Simulation summary

With CAM-B3LYP, we obtain for a chlorine substitutional on oxygen ($\mathrm{Cl_{O}}$) in Ra$_2$FeTaO$_6$ (radium iron tantalum oxide) (space group Fm$\bar{3}$m) (site fraction 1/24) (remark: not the ground state; doubtful) a calculated largest energy gap near the Fermi level of 2.697 eV.

Calculations on a gold substitutional on aluminum ($\mathrm{Au_{Al}}$) in chalcopyrite copper aluminium disulphide (site fraction 1/8) with DFT-r2SCAN yield a substitution energy E$_{sub}$ of 3.88 eV.

Calculations on a (100)-oriented film of CaRuCuSi$_2$ (calcium ruthenium copper silicide) (about 8 Å thick, with magnesium in place of the outermost calcium) with HSE12s yield an electronic DOS in a window of about ±0.2 eV centered on the Fermi energy of 0.476 states/eV per atom.

Calculations on the (010) facet of SnNaF$_2$Br (space group P2$_1$/m) (4.0 Å slab) with DFT (LDA) yield an ionisation energy of 6.25 eV.

Calculations on wolframite-type gallium orthotantalate (space group P2/c) with DFT-r2SCAN yield an average volume per atom of 10.7 A^3/atom.

With SG4, we obtain for the (100) surface of Sr2Ga3 (space group Fdd2) (10.4 Å film) (remark: doubtful: it includes the strain energy of another functional's geometry) a surface energy σ of 0.79 J/m2.

With HSE12s, we obtain for the (100) facet of Au$_3$Cu intermetallic (space group I4/mmm) (7.9 Å slab) (remark: doubtful: it includes the strain energy of another functional's geometry) a surface energy σ of 1.06 J/m2.

Calculations on Mg4Sc4CoNi (space group Cmmm) with mBEEF (remark: doubtful: it includes the strain energy of another functional's geometry) yield an alloy formation enthalpy from the I4/mmm parent compounds Mg$_2$Sc$_2$Co and Mg$_2$Sc$_2$Ni of 12.53 meV per atom.

With MS-PBEl, we obtain for the (11$\bar{2}$0) facet of In$_3$AlP$_4$ (indium aluminum phosphide) (space group R$\bar{3}$m) (3.8 Å slab) an ionisation energy of 4.64 eV.

Calculations on Ti substituting for V in VNi2Si3 (space group P-4m2) (1 in 4) with r2SCAN+SOC yield an electronic DOS in a window of about ±0.4 eV centered on the Fermi energy of 0.523 states/eV per atom.

With DFT (LDA), we obtain for the (10-10) surface of ScMoO2 (space group R-3m) (4.4 Å film) a calculated band-gap energy of 0.00 eV.

With PET-OMat-S (machine-learned potential), we obtain for a neutral missing silicon atom ($\mathrm{V_{Si}}$) (site 4 of 7) in Si$_{13}$C (space group Imm2) (supercell of 28 atoms, under carbon-rich conditions) a formation energy E$_f$ of 3.23 eV.

Calculations on Au$_5$Ba$_2$Sb$_2$As (space group P$\bar{4}$m2) with DFT-HSE06 (remark: doubtful: it includes the strain energy of another functional's geometry) yield an alloy formation enthalpy from the P$\bar{4}$m2 parent compounds Ba$_2$Au$_5$As$_3$ and Ba$_2$Au$_5$Sb$_3$ of -33.49 meV per atom.

With DFT-HSE06, we obtain for the (10$\bar{1}$0) facet of Al$_3$PAs$_2$ (space group P6$_3$mc) (10.3 Å slab) an EA of 3.67 eV.

With DFT-r2SCAN, we obtain for the (100) facet of FePtCu$_2$ intermetallic (space group I$\bar{4}$m2) (5.5 Å slab) a net magnetic moment μ of 0.91 μB/atom.

Calculations on neutral arsenic on the antimony site ($\mathrm{As_{Sb}}$) (site 1 of 2) in Al$_6$P$_3$AsSb$_2$ (space group Pm) (24 atoms/cell) with DFT (LDA) yield a calculated largest energy gap near the Fermi level of 0.751 eV and a calculated HOMO-LUMO gap of 0.751 eV.

Calculations on Pd$_3$Au$_3$In$_2$ intermetallic (space group Pmmm) with DFT-r2SCAN yield an a of 4.102 Å, a b of 4.146 Å, a unit cell dimension c of 8.034 Å, a density of 13.85 g/cm³, a mean nearest-neighbour distance of 2.849 Å and an average distance from Pd to its 12 nearest neighbors of 2.883 Å.

Calculations on the (11$\bar{2}$0) facet of YCaSeS (space group R3m) (9.9 Å slab) with r2SCAN+rVV10 yield an electronic DOS in a window of about ±0.2 eV centered on the Fermi energy of 0.530 states/eV per atom.

Calculations on a germanium substitutional on nitrogen ($\mathrm{Ge_{N}}$) (6-fold site) in wurtsalt ZrZnN$_2$ (site fraction 1/18) with r2SCAN+D3(BJ) yield a net spin magnetisation per cell of 1 μ_B and a maximum local spin moment of 0.256 μ_B.

With PET-MAD-S 1.6+D3(BJ) (machine-learned potential), we obtain for a nanosheet of Sn$_2$HfS$_3$Se$_3$ (space group R3) (thickness of 2 layers) a cleavage energy E$_{cl}$ of 0.32 J/m2.

With r2SCAN-L, we obtain for a tin substitutional on gallium ($\mathrm{Sn_{Ga}}$) (4-fold site) in Ba$_6$Ga$_5$N (barium gallium nitride) (space group R$\bar{3}$c) (site fraction 1/10) (remark: doubtful: it includes the strain energy of another functional's geometry) a substitution energy E$_{sub}$ of -0.31 eV.

With DFT-HSE06, we obtain for Mg$_4$Au$_2$Sn intermetallic (space group R$\bar{3}$m) (remark: doubtful: it includes the strain energy of another functional's geometry) an enthalpy of formation of -0.37 eV/atom.

Calculations on the (101) facet of BaSr$_2$Sc$_2$O$_6$ (barium strontium scandium oxide) (space group I4/mmm) (12.0 Å slab) with DFT-HSE06 yield an ionisation energy of 5.22 eV.

Calculations on MnPt4Fe2Co3 (space group P2/m) with DFT-r2SCAN (remark: doubtful: it includes the strain energy of another functional's geometry) yield an enthalpy of formation of -0.21 eV/atom.